Calculated properties

Calculations on tetragonal (P42/nmc) Hf0.5Zr0.5O2 doped with Nb on 12.5% of the cation sites and charge-compensating vacancies on 3.12% of the cation sites (stress-free, one quasi-random Zr14Hf13Nb4O64 cell) with PBEsol (remark: not checked against measurements; the tetragonal cell is distorted, and is tetragonal only on average) yield a mean optical permittivity of 5.53.

With HSE06, we obtain for Sc-W co-doped m-HfO2 (P21/c), 6.25 cat% Sc and 3.12 cat% W (stress-free, one quasi-random Hf29Sc2WO64 cell) (remark: not checked against measurements) a mean optical permittivity of 4.32.

Calculations on the P21/c monoclinic phase of ZrO2 with Dy dopants at 6.25% of cation sites and charge-neutralizing O vacancies at 1.56% of sites (stress-free, one quasi-random Zr30Dy2O63 cell) with r²SCAN+rVV10 (remark: not checked against measurements) yield a mean optical permittivity of 4.79.

Calculations on Lu-Nb co-doped m-HfO2 (P21/c), 6.25 cat% Lu and 6.25 cat% Nb (stress-free, one quasi-random Hf28Lu2Nb2O64 cell) with HSE06 (remark: not checked against measurements) yield a mean optical permittivity of 4.33.

Calculations on polar orthorhombic (Pca21) HfO2 with Y on 6.25% of the cation sites, Gd on 6.25% of the cation sites and compensating vacancies on 3.12% of the O sites (stress-free, one quasi-random Hf28Y2Gd2O62 cell) with r²SCAN+rVV10 (remark: not checked against measurements) yield a mean optical permittivity of 4.60.

Calculations on tetragonal ZrO2:La,Mo (P42/nmc, 6.25% La and 3.12% Mo relative to all cations) (stress-free, one quasi-random Zr29La2MoO64 cell) with r2SCAN (remark: not checked against measurements) yield a mean optical permittivity of 5.09.

With r2SCAN, we obtain for Te-doped tetragonal Hf0.5Zr0.5O2 (P42/nmc) with 12.5% of the cation sites substituted (stress-free, one quasi-random Hf14Zr14Te4O64 cell) (remark: not checked against measurements; the tetragonal cell is distorted, and is tetragonal only on average; the cell is held, and may deform if free) a mean optical permittivity of 5.01.

Calculations on Sr-Mo co-doped m-ZrO2 (P21/c), 3.12 cat% Sr and 3.12 cat% Mo (stress-free, one quasi-random Zr30SrMoO64 cell) with HSE06 (remark: not checked against measurements) yield a mean optical permittivity of 4.56.

With PBEsol, we obtain for monoclinic (P21/c) ZrO2 with Ca on 3.12% of the cation sites and Mo on 3.12% of the cation sites (stress-free, one quasi-random Zr30CaMoO64 cell) (remark: not checked against measurements) a mean optical permittivity of 5.42.

With r²SCAN+rVV10, we obtain for Sr-doped tetragonal (P42/nmc) ZrO2 with Sr on 3.12% of cation sites and compensating vacancies on 1.56% of O sites (clamped to the polar phase's (111) plane at +3% biaxial strain, in its own lowest orientation, one quasi-random Zr31SrO63 cell) (remark: not checked against measurements; the tetragonal cell is distorted, and is tetragonal only on average) a mean optical permittivity of 4.93.

With r2SCAN, we obtain for Sr-doped tetragonal (P42/nmc) Hf0.5Zr0.5O2 with Sr on 3.12% of cation sites and compensating vacancies on 1.56% of O sites (clamped to the polar phase's (001) plane at -3% biaxial strain, in its own lowest orientation, one quasi-random Zr16Hf15SrO63 cell) (remark: not checked against measurements; the tetragonal cell is distorted, and is tetragonal only on average; the atoms moved further after the cell was relaxed, which leaves some stress) a mean optical permittivity of 4.83.

Calculations on polar orthorhombic (Pca21) HfO2 with Sc on 6.25% of the cation sites and Ta on 6.25% of the cation sites (stress-free, one quasi-random Hf28Sc2Ta2O64 cell) with PBEsol (remark: not checked against measurements) yield a mean optical permittivity of 5.21.

With PBEsol, we obtain for polar Pca2₁ Hf0.75Zr0.25O2 containing Ga on 6.25% of cation sites together with compensating O-site vacancies on 1.56% of O sites (stress-free, one quasi-random Hf23Zr7Ga2O63 cell) (remark: not checked against measurements) a mean optical permittivity of 5.16.

Calculations on monoclinic (P21/c) ZrO2 with Se on 6.25% of the anion sites (stress-free, Zr32O60Se4 cell) with r²SCAN+rVV10 (remark: not checked against measurements) yield a mean optical permittivity of 5.61.

With r2SCAN, we obtain for tetragonal (P42/nmc) Hf0.5Zr0.5O2 with Y on 6.25% of the cation sites, Gd on 6.25% of the cation sites and compensating vacancies on 3.12% of the O sites (stress-free, one quasi-random Hf14Zr14Y2Gd2O62 cell) (remark: not checked against measurements; the tetragonal cell is distorted, and is tetragonal only on average; nearer to cubic than to tetragonal) a mean optical permittivity of 4.79.

Calculations on Si-doped polar orthorhombic Hf0.5Zr0.5O2 (Pca2₁) with Si on 9.38% of cation sites (stress-free, one quasi-random Zr15Hf14Si3O64 cell) with r²SCAN+rVV10 (remark: not checked against measurements) yield a mean optical permittivity of 4.76.